Calculated properties

La2PtGa [Amm2]; r2SCAN meta-GGA; formation enthalpy: -0.93 eV/atom